HSE06-D3(BJ)//r2SCAN+rVV10 predicts that the etch step (*O)3Si(OH) + HCOOH(g) → (*O)2Si(OCHO)(OH) + *OH (HCOOH breaking the Si-O back bond) on α-cristobalite SiO2(101) with 4.9 single silanols per nm² (1.63 nm² cell) has a calculated E_gap (thin slab, incl. surface states, before reaction) of 7.75 eV, an E_HOMO (slab, before reaction, vs. vacuum) of -9.19 eV, a lowest unoccupied level of the slab relative to the vacuum level before reaction of -1.44 eV, a calculated band gap of the thin slab at the transition state, including surface states of 7.46 eV and a calculated Eg of the thin slab with adsorbed products, surface states included of 7.20 eV.

HSE06-D3(BJ)//r2SCAN+rVV10 gives the etch step (*Si)2(*SiH)SiF + HF(g) → (*Si)2SiF2 + *SiH2 (HF breaking the Si-Si dimer bond; doped with As; As in place of a subsurface Si, two bonds from the site) on Si(100)-(2×1), with one H on each dimer atom (1.18 nm² cell) (remark: a state is metallic, and so sensitive to the k-mesh; for very heavy doping, and the dopant's effect is uncertain by about 0.1 eV; its electronic state is in doubt; its k-points omit Γ, so the gap may be too wide) a calculated Eg of the thin slab with adsorbed products, surface states included of 0.06 eV.